Computed values

[ωB97M-V/SMD//B3LYP-D4] intermediate in the aqueous oxidation of the Si-H bond of SiH(SiH3)(OH)-H (a cluster model of silicon) by H2O2, 3 further explicit waters, etchant at 1 mol/L, multistep oxidation; at this point: adduct: Si-H Wiberg bond order (bond to the leaving group) = 0.88, intrinsic atomic orbital charge on the central Si = 0.90 e, intrinsic atomic orbital charge on the leaving H = -0.20 e
[r2SCAN+rVV10] GaF₃(011̄2) surface at its five-coordinated site, ligand transfer F* + SOCl2 → Cl* + SOFCl, which hands Cl to a top Ga atom (originally bonded to 5 F), 2.01 nm² supercell: Cl-Ga distance at the transition state (a bond that the reaction forms) = 2.18 Å, S-F distance at the transition state (a bond that the reaction forms) = 2.31 Å, S-Cl distance at the transition state (a bond that the reaction breaks) = 3.09 Å, lower bound on the transition state's imaginary frequency = 28 cm-1
[LC-ωPBE-D3(BJ)/SMD//B3LYP-D4] the aqueous cleavage of the Si-N bond of Si(NH2)2(OH)-NHSiH3 (a cluster model of silicon nitride) by H3PO4, 6 further explicit waters, etchant at 1 mol/L, associative path (remark: this method missed its lab check): Gibbs energy of the third intermediate relative to the separated reactants (adduct, 25 °C) = -48.6 kJ/mol, Gibbs energy of the fourth transition state relative to the separated reactants (H transfer, 25 °C) = -45.2 kJ/mol, Gibbs energy of the fourth intermediate relative to the separated reactants (adduct, 25 °C) = -45.8 kJ/mol, Gibbs energy of the fifth transition state relative to the separated reactants (2 H transfers, 25 °C) = -39.6 kJ/mol, Gibbs energy of the fifth intermediate relative to the separated reactants (adduct, 25 °C) = -81.7 kJ/mol, Gibbs energy of the sixth transition state relative to the separated reactants (Si-N breaks, 25 °C) = -54.3 kJ/mol
[optB88-vdW//rev-vdW-DF2] SiH₃ on Ir(111) with 1.9 hfac nm⁻² preadsorbed, 1.61 nm² cell, hfac: hexafluoroacetylacetonate (remark: the same calculation in rev-vdW-DF2 missed its lab check on clean surfaces; a bond is so stretched that an adsorbate may be little more than its pieces; an adsorbed state may be short-lived): formation energy (against SiH4(g) and H2(g)) = -1.52 eV
[r2SCAN meta-GGA] amorphous ternary oxide containing indium and gallium in a mole ratio of 1 to 2, O atom (bonded to 3 In and 1 Ga; 3.85 Å from the defect) at an O vacancy (charge 0; the missing O was bonded to 2 In and 1 Ga; nearest metals Ga at 1.4 Å, In at 2.1 Å, In at 2.5 Å, Ga at 2.9 Å and Ga at 3.3 Å) (remark: such values missed their lab check; a learned potential made the glass): quadrupole coupling C_Q of ¹⁷O = 1.53 MHz, field-gradient asymmetry η = 0.64
[rev-vdW-DF2] parallel bilayer GaSe (lower)/CdCl₂ (upper) under interlayer sliding (initial stacking AbbA BcA, final stacking AbbA CaB), stacking sequence read from the bottom up, capital letters denote anions, lattice-matched by strain (remark: not checked against measurements; sensitive to the choice of valence shells): interlayer binding energy (in AbbA CaB stacking) = 13.46 meV/Å², sliding barrier (out of AbbA CaB stacking) = 13.33 meV per unit cell, sliding barrier per area (out of AbbA CaB stacking) = 1.067 meV/Å², sliding barrier (out of AbbA BcA stacking) = 12.29 meV per unit cell, peak interlayer shear stress (out of AbbA CaB stacking) = 247 MPa
[r2SCAN meta-GGA] zinc(II) oxide, fluorine substituting for oxygen paired with sodium substituting for zinc, charge 0, Cs symmetry, atom: the defect's Na, with 3 O and 1 F as neighbours: on-site force constant (stiffest axis, with all other atoms held) = 7.18 eV/Å², on-site force constant (middle axis, with all other atoms held) = 6.43 eV/Å², on-site force constant (softest axis, with all other atoms held) = 5.61 eV/Å²
[HSE06 on r2SCAN geometries] amorphous ternary oxide containing gallium and zinc in a mole ratio of 5 to 1, Ga atom (bonded to 4 O at 1.81 to 1.88 Å) (the highest in coupling of 3 such), pristine structure from quench run 5 (remark: such values missed their lab check; a learned potential made the glass): quadrupole coupling C_Q of ⁷¹Ga = 23.7 MHz
[r2SCAN meta-GGA] regular Al-O bond in the near-interface region of SiO₂ on the polar surfaces of Al₀.₂₅Ga₀.₇₅N, 0.1 Å into the amorphous SiO2 from interface 1, the metal face, (0001), of Al0.25Ga0.75N against SiO2, total charge 0, reaction: Al-O + H2 → Al-H + H-O (remark: one path at one site in one model; the reactants have a lower arrangement; not checked against measurements): forward barrier = 0.59 eV, reaction energy (final less initial state) = 0.54 eV
[rev-vdW-DF2] elementary step BH₃* ⟶ BH₂* + H* on a Rh(111) surface precovered with hexafluoroacetylacetonate at 1.3 nm⁻², 1.57 nm² cell, hfac: hexafluoroacetylacetonate (remark: this method missed its lab check on clean surfaces' barriers): activation barrier from the adsorbed reactant = 0.13 eV, reverse activation barrier from the separately adsorbed products = 0.19 eV
[harmonic transition-state theory on rev-vdW-DF2] the reaction Mo((CH3)3CN)2Cl2* + B* → Mo((CH3)3CN)2Cl* + BCl* on Mo(110) precovered with 24.0 B per nm², 1.75 nm² cell (remark: this method missed its lab check on clean surfaces' barriers; an adsorbed state may be short-lived; the barrier may be far too high, as the path may not begin at the reactant's lowest pose; the search may have missed a lower arrangement of the layer; may be too fast, as any rise to the separated fragments isn't counted): log10 of the forward rate constant in s⁻¹ (200 °C, per site at unit coverages) = -16.1, log10 of the forward rate constant in s⁻¹ (300 °C, per site at unit coverages) = -10.4, log10 of the forward rate constant in s⁻¹ (400 °C, per site at unit coverages) = -6.5
[r2SCAN on HSE06 geometries] β-silicon nitride, technetium substituting for silicon, charge -2, spin 1/2, about C1 symmetry, nucleus: Si with 4 N at 1.64 to 1.77 Å, 2.94 Å from the atom with the most spin (remark: the isotropic part lacks core polarization): isotropic ²⁹Si hyperfine coupling a = -16.9 MHz, axial ²⁹Si hyperfine coupling b (A∥ = a + 2b) = -1.24 MHz
[RPBE//rev-vdW-DF2] the reaction Al(C2H5)3Br* + ZrBr3* → Al(C2H5)2Br* + Zr(C2H5)Br3* on Al-terminated D023-ZrAl3(110) (remark: this method puts whole depositions too far uphill): reaction energy (each species adsorbed separately) = -0.49 eV
[GGA-PBEsol] HfO2 (space group Pca21), polar orthorhombic structure, axes b < c < a: lattice constant a = 5.225 Å, lattice constant b = 5.017 Å, lattice constant c = 5.039 Å
[rev-vdW-DF2] the reaction Ru(Me-amd)2* + O* → Ru(CH3NC(CH3)NCH2)(Me-amd)* + OH* on Ru(10-15), Me-amd: N,N'-dimethylacetamidinate (remark: this method puts whole depositions too far uphill): reaction energy (each species adsorbed separately) = 0.24 eV
[PBE0-D3(BJ) on r2SCAN+rVV10 geometries] La₂Si₂O₇ in the amorphous state, reaction La-O + NH3 → La-NH2 + H-O of one molecule with one La-O bond, one bond selected for low ETS, r = 2.36 Å, CN(attacked La) = 7 O, CN(leaving O) = 3 La, θ(La–O–La) = 109° and 110° relative to the bond (remark: the same calculation in r2SCAN+rVV10 missed its lab check on reaction energies; a learned potential made the glass; other bonds change too; the search is unsure in glasses with a metal; the attacked bond doesn't fully break): reaction energy (from the free gas and the empty glass, negative if favourable) = -0.46 eV
[r2SCAN+rVV10] clean GaAs(110) surface, O atom (bonded to 3 Ga of the surface) of reacted N2O (split into N2 (with no bond to the surface) and O (on Ga)), surface concentration Γ = 0.74 nm⁻² (remark: other products may be lower): shortest bond length O-Ga (to the surface) = 1.89 Å, longest bond length O-Ga (to the surface) = 2.01 Å, height above the adsorbate-free surface's top heavy atom = -0.9 Å
[r2SCAN ΔSCF on r2SCAN+rVV10 geometries] AlN(10-10), with one F on each top Al and one H on each top N, N atom (bonded to 2 C and Hf; one of 3 alike) of intact adsorbed Hf(NMe2)4, coverage 1.08 per nm² (remark: not checked against measurements): core-level N 1s binding-energy shift (relative to N bonded to 2 C and Hf in gaseous Hf(NMe2)4) = 0.63 eV, initial-state part of the N 1s shift (relative to N bonded to 2 C and Hf in gaseous Hf(NMe2)4) = 1.44 eV, final-state (screening) part of the N 1s shift (relative to N bonded to 2 C and Hf in gaseous Hf(NMe2)4) = -0.81 eV
[rev-vdW-DF2] H₂* dissociation to 2 H* on CoSi(100) (Co/Si termination, 17.9 H/nm² precoverage), supercell area of 1.17 nm² (remark: this method missed its lab check on clean surfaces' barriers; getting through the layer probably has a higher barrier): activation barrier from the adsorbed reactant = 0.12 eV, reverse activation barrier from the separately adsorbed products = 0.09 eV, energy of the transition state relative to the gas-phase reactant = 0.05 eV
[HSE06 on r2SCAN geometries] silicon carbide (space group P6₃mc), Nb_Si at the Si core of the vacancy-type Frank partial dislocation, 4H polytype, b = 1/4[0001], ξ along ⟨11-20⟩, faulted (0001) plane, lowest-energy core among those searched, 12.3 Å line length per defect (remark: the same calculation in r2SCAN missed its lab check in Si): binding energy to the dislocation (positive if they attract, charge +1) = 1.28 eV, binding energy to the dislocation (positive if they attract, charge 0) = 1.77 eV, binding energy to the dislocation (positive if they attract, charge -1) = 2.38 eV
[r2SCAN+rVV10] CH₄ on mixed terminal-Cl/bridging-OH chlorinated α-Al₂O₃(0001) at 5.1 and 5.1 per nm² respectively, adsorbed without dissociation, 0.73/nm² (remark: not checked against measurements): adsorption energy (negative if bound) = -0.08 eV
[PBEsol on r2SCAN+rVV10 geometries] Pbcn TiO₂ (001) slab model (α-PbO₂ prototype, 6 cation layers, no substrate), Miller indices referred to a 4.5 × 5.5 × 4.9 Å cell, 2×1 surface cell, 2 HF adsorbed per 50 Å² cell on each surface (remark: not checked against measurements): surface energy (mean of both faces, relative to the crystal and free HF at 0 K) = 0.09 J/m², energy change from the bare film (per HF taken up, negative if favorable) = -1.721 eV
[harmonic transition-state theory on optB88-vdW//rev-vdW-DF2] bond scission Si₂Cl₆* → SiCl₂SiCl₃* + Cl* on the δ-Ni₂Si(100) slab (b < a < c) terminated in Ni and precovered with 22.9 Ni per nm², supercell area of 1.05 nm² (remark: the same calculation in rev-vdW-DF2 missed its lab check on clean surfaces' barriers; the saddle is mainly another motion than the bond's breaking; may be too fast, as any rise to the separated fragments isn't counted): log10 of the forward rate constant in s⁻¹ (200 °C) = 11.7, log10 of the forward rate constant in s⁻¹ (300 °C) = 11.8, log10 of the forward rate constant in s⁻¹ (400 °C) = 11.9, log10 of the reaction probability per collision from the gas (300 °C) = 0.0
[r2SCAN meta-GGA] amorphous Ga-Zn oxide (Ga:Zn = 1:2), Zn atom (bonded to 4 O at 1.92 to 2.06 Å), defect-free, quenched sample 6 (remark: such values missed their lab check; a learned potential made the glass): quadrupole coupling C_Q of ⁶⁷Zn = 18.6 MHz, field-gradient asymmetry η = 0.42
[HSE06 at r2SCAN's lattice] magnesia, scandium substituting for magnesium paired with an interstitial hydrogen atom, charge 0, C3v symmetry, local vibrational mode: the 2nd highest of 2, 2-fold degenerate: harmonic wavenumber = 1593 cm-1
[r2SCAN on r2SCAN+rVV10 geometries] amorphous TiSi2O6, reaction Ti-O + NH3 → Ti-NH2 + H-O of one molecule with one Ti-O bond, at one 1.79 Å bond picked as typical, with the attacked Ti bonded to 5 O, and the leaving O to 2 Ti at an angle of 120° to the bond (remark: barely checked against measurements; a learned potential made the glass; probably about 0.2 eV too low, to judge by coupled cluster on molecules; the search is unsure in glasses with a metal; the attacked bond doesn't fully break; a higher saddle may lie on the way): transition-state energy (relative to the free gas and the empty glass) = 1.29 eV
[HSE06 hybrid DFT] P-substituted Ge dangling-bond site (two Ge and one O back-bonds) near the GeO₂/Ge(001) interface, at a depth of 0.8 Å in the Ge from interface 1 (remark: one site in one model): net spin moment (charge state 0) = 0.00 μB, length of the P atom's shortest bond, to O (charge state 0) = 1.596 Å, intrinsic atomic orbital (IAO) charge of the P atom (charge state 0) = 0.55 e
[r2SCAN+rVV10] SiO₂(101) (α-cristobalite, 4.9 single silanols/nm²), gain peak (mostly the C-C stretch of CH bonded to two C and Hf; the higher in wavenumber of 2 such) in the infrared difference spectrum (after less before, reacting groups only, field normal to the surface, 20 cm-1 line width) of the step O-H* + HfCp2Cl2 → O-Hf(C5H5)2Cl* + HCl, 1.6 nm² surface cell (remark: not checked against measurements; the product may have lower forms): infrared intensity gained (per cell, as that of one line of the same height) = 1.2 km/mol
[HSE06 ΔSCF on r2SCAN geometries] amorphous ternary oxide containing indium and zinc in a mole ratio of 1 to 5, Zn atom (neighbours O at 1.91, 1.94 and 2.03 Å; H at 1.65 Å; nearest metal Zn at 2.86 Å; 1.65 Å from the defect) at interstitial H (charge -1; as H on metal; nearest metals Zn at 1.7 Å, Zn at 1.7 Å, Zn at 2.1 Å, Zn at 2.6 Å and In at 3.1 Å) (remark: not checked against measurements; a learned potential made the glass; usually not the lowest form at this charge; without the cell's charged background, about 0.2 eV higher per unit of positive charge): core-level Zn 2p binding-energy shift (relative to its element's mean in the defect-free film) = -0.09 eV
[ωB97X-D3(BJ)] transition structure for formation of GeCl₃CH₃ and Ga(CH₃)₂Cl via gas-phase ligand exchange of GeCl₄ with Ga(CH₃)₃, reaction path with spin multiplicity 1: Ge-Cl distance (breaking bond) = 2.23 Å, Ge-Cl Mayer bond order (breaking bond) = 0.78, Ga-C distance (breaking bond) = 2.11 Å, Ga-C Mayer bond order (breaking bond) = 0.60, Ge-C distance (forming bond) = 2.41 Å, Ge-C Mayer bond order (forming bond) = 0.51
[PBE0-D3(BJ)//ωB97X-D3(BJ)] the gas-phase abstraction Co(EtCp)2 + H → Co(cyclo[C(CH2CH2)CHCHCHCH])(EtCp) + H2 (remark: the same calculation in ωB97M-V missed its lab check on transition metals' reaction enthalpies; a species has a lower, rearranged form): reaction enthalpy at 298 K = -8.0 kJ/mol
[r2SCAN-D4/SMD//B3LYP-D4] aqueous-phase Si–O bond cleavage of Si(NH₂)₂(OH)–OSiH₃ (silicon oxynitride cluster) by OH⁻ in the presence of N(CH₃)₄⁺, reactants plus 3 explicit H2O, preformed etchant complex conc. 1 M, associative mechanism (remark: this method missed its lab check): Gibbs energy of the reactant complex relative to the separated reactants (25 °C) = -7.2 kJ/mol, Gibbs energy of the first transition state relative to the separated reactants (Si-O forms, 25 °C) = 43.5 kJ/mol, Gibbs energy of the intermediate relative to the separated reactants (adduct, 25 °C) = 9.1 kJ/mol, Gibbs energy of the second transition state relative to the separated reactants (Si-O breaks, 25 °C) = 33.9 kJ/mol, Gibbs energy of the product complex relative to the separated reactants (25 °C) = -14.3 kJ/mol